the second intermediate in the aqueous cleavage of the Ge-O bond of Ge(OGeH3)(OH)2-OGeH3 (a cluster model of GeO2) by water, 3 further explicit waters, in pure water, associative path; at this point: adduct by ωB97M-V/SMD//B3LYP-D4 => WBI of the Ge–O bond to the leaving group 0.63, net atomic charge of the germanium centre from intrinsic atomic orbitals 1.70 e, IAO charge on the leaving O -0.90 e
water-solvated Ge(OH)2F-OGe(OH)3, reactant state, dash marks the bond to be attacked by ωB97M-V/SMD//B3LYP-D4 => WBI of the Ge–O bond to the leaving group 0.77, net atomic charge of the germanium centre from intrinsic atomic orbitals 1.86 e, IAO charge on the leaving O -0.94 e, ε_HOMO -11.719 eV, LUMO energy (may be a diffuse state) 0.201 eV